With r2SCAN+rVV10//rev-vdW-DF2, we obtain for the reaction Ti(CH3)* → Ti* + CH3* on Si-terminated C49-TiSi2(021) (axes a < c < b) (remark: this method puts whole depositions too far uphill) a ΔrE for separately adsorbed species of -0.40 eV. With rev-vdW-DF2, we obtain for the reaction NH2NH* → NH2* + NH* on Ir(211) (remark: not checked against measurements) a ΔrE for separately adsorbed species of -1.78 eV. Calculations on the elementary step CCHCHCHC* + * → CCHCHCC* + H* on Rh(211) with optB88-vdW//rev-vdW-DF2 (remark: not checked against measurements) yield a ΔrE for separately adsorbed species of 0.52 eV. With rev-vdW-DF2, we obtain for the elementary step MoO₃* + * → MoO₂* + O* on Mo(321) (remark: this method puts whole depositions too far uphill) a ΔrE for separately adsorbed species of -0.92 eV. Calculations on the reaction Si-O + NH3 → Si-NH2 + H-O of one molecule with one Si-O bond in organosilicate glass (SiCOH) with two methyl groups to three Si (modelled as Si27C18O45H54) (at one 1.61 Å bond picked as typical, with the attacked Si bonded to 4 O, and the leaving O to 2 Si at an angle of 139° to the bond) with rev-vdW-DF2 on r2SCAN+rVV10 geometries (remark: the same calculation in r2SCAN+rVV10 missed its lab check on reaction energies; the glass is a bond-switching model) yield an E(product) − E(empty glass) − E(free molecule) of 0.75 eV. With optB88-vdW//rev-vdW-DF2, we obtain for H₂O* + O* → 2 OH* on the Al/Ni-terminated NiAl(110) surface (remark: not checked against measurements) a ΔrE for separately adsorbed species of -0.11 eV. Calculations on the reaction S (adatom) + Ge (top layer) → S (top layer) + Ge (adatom) (an adatom's exchange into the top layer) on clean Si(001)-2×1, with its top layer of Ge (2.36 nm² cell) with RPBE//r2SCAN+rVV10 (remark: not checked against measurements) yield a reaction energy ΔE of -0.52 eV. Calculations on the reaction Ti(Cp)* → Ti* + (Cp)* on N/Ti-terminated TiN(100) with rev-vdW-DF2 (remark: this method puts whole depositions too far uphill) yield a ΔrE for separately adsorbed species of 1.67 eV. Calculations on the reaction [C4H4N]* + HfCp(NMe2)3 → NMe2* + [C4H4N]Hf(C5H5)(NMe2)2 (HfCp(NMe2)3 = (cyclopentadienyl)tris(dimethylamido)hafnium) at a full inhibitor layer of pyrrole (bound by pyrrole + OH* → C4H4N* + H2O; 3.3 per nm²), less one molecule per cell, on amorphous HfO₂ film surface with an areal OH density of 6.7/nm² (1.19 nm² surface unit cell) with HSE06-D3(BJ)//r2SCAN+rVV10 (remark: not checked against measurements; one patch of a glass that a learned potential made) yield a reaction energy with the products still adsorbed, referenced to the separated reactants of -1.36 eV and a ΔE_rxn (separated reactants → separated products) of -0.05 eV. Calculations on the decomposition of the RuCl adsorbate to Ru and Cl adatoms on ruthenium (0001) with optB88-vdW//rev-vdW-DF2 (remark: this method puts whole depositions too far uphill) yield a ΔrE for separately adsorbed species of -0.07 eV. With rev-vdW-DF2//r2SCAN+rVV10, we obtain for the reaction Si-H* + MoOCl4 → Si-(MoOCl4·H)* on (0001) face of 4H-SiC with a single hydrogen atom on every outermost silicon (0.98 nm² surface unit cell) (remark: not checked against measurements; on the hexagonally stacked one of this polytype's two terraces) a reaction energy with the products still adsorbed, referenced to the separated reactants of -0.27 eV. With r2SCAN+rVV10//rev-vdW-DF2, we obtain for the decomposition of surface-bound CH₃OH to surface-bound CH₃ and OH on aluminum-terminated Al₃Ti(110) (remark: not checked against measurements) a ΔrE for separately adsorbed species of -1.28 eV. With rev-vdW-DF2, we obtain for the reaction Rh(acac)3* + H* → Rh(acac)2* + Hacac* on Si-terminated MnP-type RhSi(011) (axes b < a < c) (Hacac: acetylacetone (enol), acac: acetylacetonate) (remark: this method puts whole depositions too far uphill) a ΔrE for separately adsorbed species of -2.75 eV. Calculations on the reaction SiH3* → SiH2* + H* on Ni/Si-terminated NiSi(010) (axes b < a < c) with optB88-vdW//rev-vdW-DF2 (remark: not checked against measurements; a pose with a barely broken bond is lower) yield a ΔrE for separately adsorbed species of -0.67 eV. Calculations on the reaction [C4H12NSi]* + Mo(cht)(CO)3 → [C4H12NSi]Mo(cht)(CO)2* + CO (Mo(cht)(CO)3 = tricarbonyl(cycloheptatriene)molybdenum) at a full inhibitor layer of bis(dimethylamino)dimethylsilane (bound by SiMe2(NMe2)2 + H* → SiC4H12N* + C2H7N; 2.1 per nm²), less one molecule per cell, on amorphous SiO2 with 4.1 OH per nm² (1.45 nm² cell) with optB88-vdW//r2SCAN+rVV10 (remark: not checked against measurements; one patch of a glass that a learned potential made; the reference layer relaxed to a lower form; the slab has a lower form) yield a reaction energy with the products still adsorbed, referenced to the separated reactants of 0.48 eV and a ΔE_rxn (separated reactants → separated products) of 0.77 eV. Calculations on the reaction SiH2Cl* → SiH2* + Cl* (decomposition of an adsorbed fragment; the group's Cl moves to a surface Si atom that is three or more bonds from its site, and its Si atom bonds to a surface Si atom that is two bonds from its site) at the two atoms of one dimer (Ge-SiH2Cl and Ge-Cl) on otherwise adsorbate-free Si(001)-(2×1) (surface cell area 2.36 nm²) with HSE06-D3(BJ)//r2SCAN+rVV10 (remark: not checked against measurements; a state with two lone dangling bonds may have a lower, spin-polarized form) yield a reaction energy ΔE of -0.59 eV. With optB88-vdW//rev-vdW-DF2, we obtain for the elementary step SiH₃SiH₂SiH₂* → SiH₃SiH₂* + SiH₂* on Si-terminated PtSi(011) (b < a < c setting) (remark: not checked against measurements) a ΔrE for separately adsorbed species of -0.41 eV. With optB88-vdW//rev-vdW-DF2, we obtain for AlH(N(CH₃)₂)* → AlH* + N(CH₃)₂* on Al/Sc-terminated Al₃Sc(111) (remark: this method puts whole depositions too far uphill) a ΔrE for separately adsorbed species of 0.37 eV. Calculations on cyclo[CCCHCHCH]* -> CCHCHCHC* on Al/Ir-terminated IrAl(110) with r2SCAN+rVV10//rev-vdW-DF2 (remark: not checked against measurements) yield a ΔrE for separately adsorbed species of -0.40 eV. With r2SCAN+rVV10, we obtain for the ligand transfer F* + SiCl4 → Cl* + SiFCl3, which hands Cl to a top Al atom (originally bonded to 3 O and 3 F) on fluorinated α-Al2O3(0001), with 15.3 F per nm² (1.37 nm² cell) (remark: not checked against measurements; a surface atom is also pulled from its site; the product has a lower form) a ΔE_rxn (separated reactants → separated products) of 2.33 eV and a desorption energy (E_des) of the gas-phase product of 0.47 eV. With RPBE//rev-vdW-DF2, we obtain for the formation of adsorbed EtCp and SiI from adsorbed cyclo[C(CH₂CH₃)(SiI)CHCHCHCH] on nickel-terminated delta-Ni₂Si(100) (axis convention b < a < c) (remark: not checked against measurements; a bond is so stretched that an adsorbate may be little more than its pieces) a ΔrE for separately adsorbed species of -0.42 eV. Calculations on the reaction CHCHCO* → CCHCO* + H* on Co(0001) with r2SCAN+rVV10//rev-vdW-DF2 (remark: not checked against measurements) yield a ΔrE for separately adsorbed species of 0.21 eV. Calculations on the etch step (*Ge)2(*GeCl)GeCl + H(g) → (*Ge)(*GeCl)GeHCl + *Ge• (H• breaking the Ge-Ge back bond) on (2×1)-reconstructed Ge(100) carrying one Cl on every dimer atom (surface unit cell of 1.28 nm²) with rev-vdW-DF2//r2SCAN+rVV10 (remark: not checked against measurements; its electronic state is in doubt) yield a reaction energy ΔEr from the isolated reactants to the product of -1.20 eV. With rev-vdW-DF2, we obtain for the surface reaction ZnBr(ads) + H(ads) → Zn(ads) + HBr(ads) on W(110) (remark: this method puts whole depositions too far uphill) a ΔrE for separately adsorbed species of 1.98 eV. Calculations on AlH(N(CH₃)₂)* → AlH* + N(CH₃)₂* on Al/Rh-terminated RhAl(110) with r2SCAN+rVV10//rev-vdW-DF2 (remark: this method puts whole depositions too far uphill) yield a ΔrE for separately adsorbed species of 0.83 eV. Calculations on the reaction CuCl* + BH2* → Cu* + BH2Cl* on Cu(111) with rev-vdW-DF2 (remark: this method puts whole depositions too far uphill) yield a ΔrE for separately adsorbed species of -0.04 eV. Calculations on loss of one F atom from adsorbed SiFI₃ to the surface, forming SiI₃* and F*, on Si-terminated Mo₃Si(110) with RPBE//rev-vdW-DF2 (remark: not checked against measurements) yield a ΔrE for separately adsorbed species of -0.30 eV. Calculations on the reaction Si-O + HCl → Si-Cl + H-O of one molecule with one Si-O bond in methyl-terminated OSG (SiCOH) with Me/Si = 1.0 (Si₂₂C₂₂O₃₃H₆₆ cell) (attack at Si bearing 3 O and 1 C, leaving O attached to 2 Si with a bond angle of 128°, at one 1.65 Å bond selected for a low-energy product) with rev-vdW-DF2 on r2SCAN+rVV10 geometries (remark: the same calculation in r2SCAN+rVV10 missed its lab check on reaction energies; the glass is a bond-switching model) yield an E(product) − E(empty glass) − E(free molecule) of -0.32 eV. With rev-vdW-DF2, we obtain for the surface reaction AlCl₃* → AlCl₂* + Cl* on the Al-terminated γ-TiAl(110) surface (remark: this method puts whole depositions too far uphill) a ΔrE for separately adsorbed species of 0.16 eV. Calculations on the reaction Co(tmeda)Cl2* + SiCl3* → Co(tmeda)Cl* + SiCl4* on Si-terminated CoSi2(111) (tmeda: tetramethylethylenediamine) with rev-vdW-DF2 (remark: this method puts whole depositions too far uphill) yield a ΔrE for separately adsorbed species of -0.09 eV. Calculations on the WCl₆ + SiCl₃ → WCl₅ + SiCl₄ reaction with all species adsorbed on the Si-terminated (112) surface of the tetragonal phase of WSi₂ with rev-vdW-DF2 (remark: this method puts whole depositions too far uphill) yield a ΔrE for separately adsorbed species of -0.08 eV.